## alpha-aluminum(III) oxide (space group R-3c), nitrogen-on-oxygen substitution, charge -1, no free-carrier scattering, 1e20 defects/cm³, averaged over directions
HSE06 (partly with r²SCAN force constants) + T-matrix and Boltzmann transport results
remark: the same calculation in r2SCAN missed its lab check on dopants that give free carriers
κL (300 K, defect mass perturbation only): 37.3 W/(m K)

## monoclinic P21/c HfO2 with 6.25% cation-site La doping and 1.56% of O sites vacant for charge compensation, clamped to the polar phase's (001) plane at +3% biaxial strain, in its own lowest orientation, one quasi-random Hf30La2O63 cell
r²SCAN+rVV10 results
Z*(La), mean: 4.29 e
Z*(Hf), mean: 5.11 e
Z*(O), mean: -2.57 e

## clean (100) surface of TiN, (2,4-dimethylpentadienyl)(ethylcyclopentadienyl)ruthenium adsorbed on a full inhibitor layer of bis(dimethylamino)dimethylsilane (bound by SiMe2(NMe2)2 → SiC4H12N* + C2H6N*; 1.1 per nm²), 1.78 nm² cell
rev-vdW-DF2//r²SCAN+rVV10 results
remark: not checked against measurements; its electronic state is in doubt
molecular E_ads, negative for exothermic adsorption: -0.61 eV

## hydroxylated monoclinic HfO2(001), with 7.6 bridging OH per nm², band of the symmetric C-H stretch of CH3 bonded to Si (3 modes per cell) at the reacting site after the step O-H* + SiMe3(NMe2) → O-SiMe3* + HNMe2, 1.1 nm² cell
r²SCAN+rVV10 results
remark: the product may have lower forms
average bond length for the stretching mode: 1.095 Å
bond-projected interatomic force constant in Cartesian coordinates: 29.9 eV/Å²

## In-Ga-O in the amorphous phase (In:Ga at. ratio 2:1), O atom (neighbours In at 2.07 Å (which has 6 O), In at 2.20 Å (6 O), In at 2.24 Å (6 O), In at 2.42 Å (5 O); 2.53 Å from the defect) at an O vacancy (charge +1; the missing O was bonded to 2 In and 1 Ga; nearest metals Ga at 1.9 Å, In at 2.0 Å, In at 2.7 Å, In at 3.3 Å and In at 3.5 Å)
DFT (r2SCAN) results
remark: a learned potential made the glass; it may ionize in a larger cell; this form is never the stable one in HSE06
integrated s spin density within the atom's PAW sphere: 0.006 electrons
p spin population ρp inside the atom's PAW sphere: 0.044 electrons

## Ag_2 supported on CH3-passivated Si(111), every top-layer Si atom capped by a single CH3, unreacted with the surface
r²SCAN+rVV10 results
remark: this method missed its lab check; may include a change of the surface itself; the flat form may be barely stable, or a saddle
energy of the heaped or upright form less the flat-lying form: -0.11 eV

## polar orthorhombic ZrO2 (space group 29) with a cation-site Te fraction of 6.25%, stress-free, one quasi-random Zr30Te2O64 cell, uniform polarization reversal with the polar and spacer layers swapping roles
DFT (r2SCAN) results
remark: the same calculation in r2SCAN+rVV10 missed its lab check; the saddle didn't fully converge; another path to the same state is lower; real films switch at far lower fields
intrinsic coercive field for forward switching, from the steepest slope of the energy path: 13.7 MV/cm
intrinsic coercive field for backward switching, from the steepest slope of the energy path: 13.7 MV/cm

## Ga2O3 in the amorphous phase, O atom (bonded to 3 Ga; 3.14 Å from the defect) at interstitial H (charge -1; as a hydroxyl; nearest metals Ga at 2.5 Å, Ga at 2.5 Å, Ga at 2.6 Å, Ga at 2.7 Å and Ga at 2.7 Å)
DFT (r2SCAN) results
remark: such values missed their lab check; a learned potential made the glass; metals trap two of the electrons, and in HSE06 such forms are almost never as stable as charge +1; includes a lasting rearrangement of the glass
¹⁷O quadrupole coupling constant (C_Q): 4.15 MHz
η (EFG): 0.11

## amorphous Ta2O5 with 4.7 OH per nm², reaction O-H* + Ru(C6H6)(chd) → O-Ru(C6H6)(chd·H)* (Ru(C6H6)(chd) = (benzene)(1,3-cyclohexadiene)ruthenium), 1.27 nm² cell
r²SCAN+rVV10 results
remark: not checked against measurements; one patch of a glass that a learned potential made; the path runs on past a lower product; the slab has a lower form
ΔE_rxn (separated reactants → adsorbed products): -0.83 eV

## an isolated pair of neutral V and Kr atoms, lowest electronic state found, spin-unrestricted
scalar-relativistic LDA results
remark: unlike r2SCAN's
net unpaired electron count at an internuclear distance of 1.4 Å: 3
net unpaired electron count at an internuclear distance of 1.5 Å: 3

## D022-Ga3Ti
RPBE + Boltzmann transport with electron-phonon scattering results
remark: the same calculation in r2SCAN missed its lab check on Hall coefficients for a constant mean free path
295 K ordinary Hall coeff. (low field, B along a, − for electrons, + for holes): -0.162 ×10⁻¹⁰ m³/C
low-field ordinary Hall coefficient RH at 295 K for B ∥ c: 1.69 ×10⁻¹⁰ m³/C
directional mean of the ordinary Hall coefficient for ωcτ ≪ 1 at 295 K (RH < 0 for electrons): 0.454 ×10⁻¹⁰ m³/C
μ_Hall (295 K, e-ph scattering only, from direction-averaged quantities): 3.3 cm²/Vs

## monoclinic P21/c HfO2 with 3.12% cation-site Sr doping and 1.56% of O sites vacant for charge compensation, clamped to the polar phase's (001) plane at +3% biaxial strain, in its own lowest orientation, one quasi-random Hf31SrO63 cell
DFT (LDA) results
remark: not checked against measurements
energy difference from the polar Pca2_1 film, E − E_film(Pca2_1): -103.3 meV per formula unit